Simulation summary

Within r2SCAN on r2SCAN+rVV10 geometries, reacted MeSH (split into CH3S (on Hf) and H (on O)) on bare monoclinic HfO2(-111) (coverage 0.76 per nm²) (remark: other products may be lower) is found to have a change in the vacuum energy level from the adsorbate-free to the adsorbate-covered surface of -0.27 eV.